Ti$_{2}$N (P4$_{2}$/mnm), Mn in solid solution, rich limits set by the pure elements or spontaneous vacancies, ignoring other compounds by r2SCAN meta-GGA (remark: this method missed its lab check) → activation energy for Ti-vacancy-mediated diffusion at equilibrium under Ti-rich conditions, referenced to the most stable site 5.92 eV, activation energy for Ti-vacancy-mediated diffusion at equilibrium under N-rich conditions, referenced to the most stable site 3.71 eV
TiSi$_{2}$ (Fddd), Hf in solid solution, rich limits set by the pure elements or spontaneous vacancies, ignoring other compounds by RPBE on r2SCAN geometries (remark: the same calculation in r2SCAN missed its lab check; this route is in doubt) → activation energy for Ti-vacancy-mediated diffusion at equilibrium under Ti-rich conditions, referenced to the most stable site 7.46 eV, activation energy for Ti-vacancy-mediated diffusion at equilibrium under Si-rich conditions, referenced to the most stable site 5.91 eV